Simulation summary

Q: What does r2SCAN+SOC give for the (001) surface of TiCuSb in I4/mmm (13.4 Å film) (remark: doubtful: it includes the strain energy of another functional's geometry)?
A: The γ_surf is 0.8 J/m².

Q: What does MACE-MPA-0 (machine-learned potential) give for the (010) face of monoclinic AgCuNiSn in P2_1/m (8.6 Å thick layer)?
A: The γ_surf is 0.8 J/m².

Task: estimate the DFT-PBEsol result for the (100) face of tetragonal Co8Al in I4/mmm (11.1 Å thick layer).
Answer: γ_surf 3.0 J/m²

Task: estimate the optB86b-vdW result for the (010) face of orthorhombic silver indium selenide (8.5 Å thick layer) (remark: doubtful: it includes the strain energy of another functional's geometry).
Answer: γ_surf 0.4 J/m²

Q: What does DFT-PBEsol give for the (010) face of monoclinic CdSbO2Cl in P2_1/m (10.0 Å thick layer)?
A: The γ_surf is 0.5 J/m².

Q: What does hybrid DFT (HSE06) give for the (010) surface of MgPd6Ag5 in Cmmm (18.0 Å film) (remark: doubtful: it includes the strain energy of another functional's geometry)?
A: The γ_surf is 1.1 J/m².

Q: What does DFT (r2SCAN) give for the (11-20) face of rhombohedral ordered Ga0.75Al0.25N in R3m (4.7 Å thick layer)?
A: The γ_surf is 2.2 J/m².

Task: estimate the hybrid DFT (HSE06) result for the (010) face of monoclinic LuHOSe in P2_1/m (3.9 Å thick layer).
Answer: γ_surf 0.5 J/m²

Q: What does HISS give for the (101) face of tetragonal manganese aluminum (MnAl) in P4/mmm (8.5 Å thick layer) (remark: doubtful: it includes the strain energy of another functional's geometry)?
A: The γ_surf is 1.1 J/m².

Q: What does HSEsol give for the (110) face of tetragonal Mg3Y2 in P4/mmm (5.3 Å thick layer) (remark: doubtful: it includes the strain energy of another functional's geometry)?
A: The γ_surf is 1.0 J/m².

Q: What does rev-vdW-DF2 give for the (100) face of tetragonal SrPd2ZnAl in I-4m2 (4.2 Å thick layer) (remark: doubtful: it includes the strain energy of another functional's geometry)?
A: The γ_surf is 1.1 J/m².

Q: What does DFT-PBEsol give for the (110) face of tetragonal RhCoNiAl3 in P4mm (8.2 Å thick layer)?
A: The γ_surf is 2.0 J/m².

Q: What does hybrid DFT (HSE06) give for the (100) surface of La5CoAu2 in Pbam (9.0 Å film) (remark: doubtful: it includes the strain energy of another functional's geometry)?
A: The γ_surf is 0.6 J/m².

Q: What does DFT (r2SCAN) give for the (11-20) face of trigonal ZrNb3Al2C2 in P3m1 (7.8 Å thick layer)?
A: The γ_surf is 2.5 J/m².

Task: estimate the DFT (r2SCAN) result for the (111) surface of CaTl3 in Pm-3m (5.5 Å film).
Answer: γ_surf 0.4 J/m²

Q: What does DFT (r2SCAN) give for the (001) face of orthorhombic KCuS in Pnma (12.4 Å thick layer)?
A: The γ_surf is 0.4 J/m².